Computed values

[Stillinger-Weber (force field)] ordered Cd0.5Hg0.25Zn0.25Te (Pm, No. 6): bulk modulus K = 45 GPa
[MACE-MPA-0 (machine-learned potential)] ordered Ba0.5Sr0.5SO4 (P-3m1, No. 164): bulk modulus K = 49 GPa
[HISS] Ba2O2Te (C2/m, No. 12): bulk modulus K = 46 GPa
[DFT-PBEsol] calcium rhodium phosphide CaRhP (I4_1md, No. 109): bulk modulus K = 110 GPa
[PET-MAD-S 1.6 (machine-learned potential)] In3Al3As2Sb4 (P3m1): bulk modulus K = 51 GPa
[DFT-PBEsol] ordered SnTe0.25Se0.25S1.5 (R3m, No. 160): bulk modulus K = 39 GPa
[SevenNet-0 (machine-learned potential)] LaCu2AsP (I4mm) (remark: doubtful: it relaxed to a cell whose proportions differ from the given one's by over 8%): bulk modulus K = 89 GPa
[DFT-PBEsol] Sr-Mg-In-Zn compound SrMgInZn (R3m, No. 160): bulk modulus K = 35 GPa
[DFT-PBEsol] ruthenium platinum phosphide RuPtP (F-43m, No. 216): bulk modulus K = 264 GPa
[SevenNet-l3i5 (machine-learned potential)] cadmium mercury telluride CdHg2Te3 (Cmc2_1, No. 36): bulk modulus K = 34 GPa
[MACE-MPA-0 (machine-learned potential)] zirconium nickel silicide Zr2NiSi2 (Immm, No. 71): bulk modulus K = 150 GPa
[PET-OMat-S (machine-learned potential)] Zr2AuGa (P4/mmm): bulk modulus K = 115 GPa
[PET-OMAD-S (machine-learned potential)] gallium aluminum antimonide GaAl5Sb6 (C222, No. 21): bulk modulus K = 47 GPa
[DFT-PBEsol] V-Zr compound VZr2 (P6/mmm, No. 191): bulk modulus K = 110 GPa
[PET-OMAD-S (machine-learned potential)] sodium calcium phosphide NaCaP (P-62m, No. 189): bulk modulus K = 43 GPa
[DFT-PBEsol] KNa4CuO2Se (P4/mmm, No. 123): bulk modulus K = 35 GPa
[DFT-PBEsol] ordered InAs0.25P0.75 (Pm-3m, No. 221): bulk modulus K = 80 GPa
[DFT-PBEsol] Ta-Ru-Cu compound TaRu2Cu (Fm-3m, No. 225): bulk modulus K = 258 GPa
[DFT-PBEsol] SrAlInSnO6 (R3, No. 146): bulk modulus K = 149 GPa
[DFT-PBEsol] ordered Ba0.5Sr0.5Fe2PAs (Amm2, No. 38): bulk modulus K = 93 GPa
[hybrid DFT (HSE06)] LaPdO4 (P-1): bulk modulus K = 89 GPa
[DFT-PBEsol] NbWSbP (Imm2): bulk modulus K = 181 GPa
[DFT-PBEsol] gold aluminum sulfide AuAlS2 (R-3m, No. 166): bulk modulus K = 86 GPa
[PET-OMAD-S (machine-learned potential)] PdSb2 (Pnnm): bulk modulus K = 89 GPa